compound  symmetry  case  functional  remark  result
C  Fd-3m  interstitial C next to interstitial H, charge 0, Cs symmetry  DFT (r2SCAN)  -  carbon–hydrogen bond distance in the defect center 1.011 Å; total spin magnetic moment 1 μB
gaseous Ru(C2Me2)(CO)4  -  name: (2-butyne)tetracarbonylruthenium  G0W0@ωB97X-D3(BJ)//ωB97X-D3(BJ)  not checked against measurements  electron binding energy of occupied level 13, numbered downward from the highest with degenerate levels taken together 15.6 eV; electron binding energy of occupied level 14, numbered downward from the highest with degenerate levels taken together 16.2 eV; electron binding energy of occupied level 15, numbered downward from the highest with degenerate levels taken together 16.2 eV; electron binding energy of occupied level 16, numbered downward from the highest with degenerate levels taken together 16.5 eV; electron binding energy of occupied level 17, numbered downward from the highest with degenerate levels taken together 18.7 eV; electron binding energy of occupied level 18, numbered downward from the highest with degenerate levels taken together 19.1 eV
solid ZrF4  C2/c  etch reaction ZrF4(s) + PEt3(g) → ZrF4(PEt3)(g)  r²SCAN+rVV10  -  ΔE_rxn per atom removed (overall reaction) 1.60 eV
a-In-Zn-O (cation ratio In:Zn = 1:1)  -  Zn atom (bonded to 4 O at 1.85 to 2.05 Å), defect-free, quenched sample 6  HSE06 on r²SCAN geometries  such values missed their lab check; a learned potential made the glass  ⁶⁷Zn NQCC (C_Q) -27.7 MHz
rutile SnO2  P42/mnm  Ni on Sn's site, net spin 1 μB at charge +1 and 0 μB at charge 0  hybrid DFT (HSE06)  from an extrapolated curve; such barriers missed their lab check, and real ones can be far lower  ΔEb for e⁻ capture (Marcus), initial charge state +1 0.57 eV; Marcus barrier for valence-band hole capture by the 0 charge state 0.10 eV
hydroxylated wurtzite ZnO(10-10), with 3.0 terminal OH, 3.0 bridging OH and 3.0 H2O per nm²  -  C atom (in CHO2; bonded to H and 2 O) of reacted HCOOH (split into CHO2 (on Zn) and H (on O)), coverage 0.75 per nm²  PBEsol ΔSCF on r²SCAN+rVV10 geometries  other products may be lower; less sure, as electrons probably drifted into a level that the hole pulls down  C 1s core-level binding energy (CLBE, from the surface's pre-adsorption vacuum level, aligned to one measured peak) 292.91 eV
Pca2₁ Hf0.5Zr0.5O2 with 3.12% Y on cation sites and 1.56% H on anion sites  -  stress-free, one quasi-random Zr16Hf15YO63H cell  HSE06 on r²SCAN+rVV10 geometries  not checked against measurements  calculated VBM–CBM gap (counting any defect levels) 5.67 eV
uncovered (100) face of copper  -  Cl atom (in Cl5Si2; bonded to Si; Cl-Si 2.08 Å) of reacted Si2Cl6 (split into Cl5Si2 (on Cu) and Cl (on Cu)), coverage 0.99 per nm²  RPBE ΔSCF on r²SCAN+rVV10 geometries  its lab check passed, but had no case like this; other products may be lower  Cl 2p3/2 binding energy (referenced to the Fermi level, calibrated to one measured line) 199.76 eV